In the lab, GaN (wurtzite, P63mc) shows a density of 6.15 g/cm³ (300 K) and a cohesive energy of 4.48 eV per atom. rock-salt GaN (Fm-3m) was studied in r²SCAN, where its density equals 7.42 g/cm³, its energy above competing phases equals 475 meV/atom and its cohesive energy equals 3.99 eV/atom. Within HSE, Dion–Jacobson layered perovskite Nb3Ca2KO10 (P21/m) is found to have an energy of formation of -2.9 eV per atom. Within r²SCAN, BeMgSi2P4 (I-4) is found to have a lattice thermal conductivity in its best direction at 300 K by the Boltzmann equation in r2SCAN of 37.09 W/(m K). V2SrO5 (Pmmn) was studied in Meep, on r2SCAN+U with the gap of HSE06, where its wire grid's extinction ratio at 365 nm equals 0.6 dB and its wire grid's transmittance at 365 nm equals 95 %. Cu3Ni2Ba (P6/mmm) was studied in r²SCAN, where its ratio of the second-greatest to the greatest of the three principal plasma energies equals 0.93, its share of sunlight that a flat surface absorbs equals 41 %, its transmittance of daylight through a film 200 nm thick equals 0.00 %, its plasmonic quality −ε1/ε2 at 555 nm equals 0.04, its reflectance at 555 nm equals 52 % and its contrast of the reflectance between polarisations at 555 nm equals 3 points. BeCsSbSe3 (Cmc21) was studied in HSE06, with r2SCAN's spin-orbit correction, where its computed band gap in the photodiode equals 1.14 eV. Within r2SCAN with independent particles and HSE06's gap, where absorption reaches 1 per μm, SnMgBi2O6 (R3) (gap: HSE06, wavelength: 589, thickness: 500) (remark: by direct transitions alone, 0.22 eV above the indirect gap) is found to have a photon energy at which absorption reaches 1 per μm of 4.57 eV. Within r²SCAN, PdNi2Tm5 (I4/mcm) (remark: 4f moments left out) is found to have a net moment of 0.0 μB per atom. Within r²SCAN, BeRu2Ta (Fm-3m) is found to have a net moment of 0.0 μB per atom. Within r²SCAN, SnLa3O (Pm-3m) is found to have a volume of 26 Å³ per atom. Within GGA-PBEsol, SnZnAg2Te3Se (Cm) is found to have a net moment of 0.0 μB per atom. CdO (P63/mmc) was studied in r²SCAN, where its lattice thermal conductivity in its best direction at 300 K by the Boltzmann equation in r2SCAN equals 21.07 W/(m K). Within r²SCAN, pyrochlore Y2Ge2O7 (Fd-3m) (remark: without LO-TO splitting) is found to have a top optical phonon of 746 cm⁻¹. Within r²SCAN, Ag2HgSiSe4 (I-4) is found to have an energy of formation of -0.3 eV per atom. Within GGA-PBEsol, TlSc4Se3 (P63/mmc) is found to have a net moment of 0.0 μB per atom. Within Boltzmann equation in r2SCAN, CdCu2PbSeS3 (Cm) (remark: without scattering by electrons; metallic, and in good metals electrons carry most of the heat; the lattice part leaves out scattering by electrons, so may be too high) is found to have a ratio of the best direction's lattice thermal conductivity to the worst's at 300 K by the Boltzmann equation in r2SCAN of 1.51, a lattice thermal conductivity in its worst direction at 300 K by the Boltzmann equation in r2SCAN of 3.52 W/(m K) and a mean lattice thermal conductivity in r2SCAN at 300 K of 4.5 W/(m K).